amorphous SiO2 surface model (OH coverage = 4.1 nm⁻²), band of the O-H stretch of weakly hydrogen-bonded OH bonded to Si (one mode per cell) at the reacting site before the step O-H* + O-Ru(EtCp)* → (O)2Ru* + EtCpH (earlier: Ru(EtCp)(dmpd) binds at O-H and loses dmpd as Hdmpd; dmpd = 2,4-dimethylpentadienyl), 1.5 nm² surface cell by GGA-PBEsol (remark: such values missed their lab check in r2SCAN+rVV10; one small patch, and a learned potential made the glass) → harmonic frequency 3595 cm-1